compound, symmetry, functional, remark, formation energy from the elements [eV per atom]
orthorhombic Fr2PdPtH4, No. 38, r2SCAN, -, -0.3
triclinic Hg2AsI2, No. 2, HSE06+D3(BJ), -, -0.4
trigonal GaAl3N3As, No. 156, rVV10, -, -1.0
KAgTe, P4/nmm, BEEF-vdW, -, -0.6
rhombohedral Rb3LuCl6, No. 148, LDA, -, -2.3
Ti2MoS5Se, Cm, r2SCAN+D3(BJ), -, -1.2
trigonal Ga3BN2P2, No. 156, MACE-MPA-0 (machine-learned potential), -, -0.2
monoclinic Li2PbGeTeS2Se, No. 8, r2SCAN, -, -0.8
Sc4HfTiIr6, C2/m, PET-OMAD-S (machine-learned potential), -, -1.0
orthorhombic Hf3SeS2, No. 63, r2SCAN, -, -1.4
tetragonal MgAu2Al, No. 123, rMS-RPBEl, -, -0.6
tetragonal Zr4PdAu, No. 97, HSE06, -, -0.4
trigonal InGa4AlSb6, No. 156, PET-OMAD-S (machine-learned potential), -, -0.1
orthorhombic Ca2Ga2In, No. 71, PET-MAD-S 1.6 (machine-learned potential), -, -0.5
tetragonal PdCuZn2, No. 123, AM05, -, -0.3
rhombohedral Pt2Ni3, No. 166, optB88-vdW, doubtful: it includes the strain energy of another functional's geometry, 0.0
orthorhombic TlHBr, No. 71, PBEsol, -, -0.6
Sn2GeSi5, Cmm2, SCAN+rVV10, -, 0.1
trigonal Al2C, No. 164, optB86b-vdW, -, 0.2
MgZnSe2, Cm, r2SCAN+D3(BJ)-ATM, doubtful: it includes the strain energy of another functional's geometry, -1.1
tetragonal digallium pentatelluride, No. 87, SCAN+rVV10, -, -0.2
monoclinic Sc4AsSbPBi, No. 10, HSE06, -, -1.2
In4Se5S, Cm, r2SCAN+D3(BJ)-ATM, -, -0.7
tetragonal CrRh, No. 123, LDA, -, 0.0